{"formula": "TiNbVBi", "sg": "I4/mmm", "xc": "HSE06", "remark": "without LO-TO splitting", "top zone-centre optical mode [cm^-1]": 260}